DFT results

With optB88-vdW, we obtain for a Nb<sub>Si</sub> center in thortveitite (Sc<sub>2</sub>Si<sub>2</sub>O<sub>7</sub>) (1 of 8 replaced) a net spin magnetic moment per cell of 0.999 μB and a largest on-site spin moment of 0.555 μB.
With LAK, we obtain for a Mg<sub>Al</sub><sup>0</sup> center (site 3 of 6) in Al<sub>10</sub>MgO<sub>16</sub> (R3m, No. 160) (supercell of 27 atoms) a net spin magnetic moment per cell of 1 μB and a largest on-site spin moment of 0.123 μB.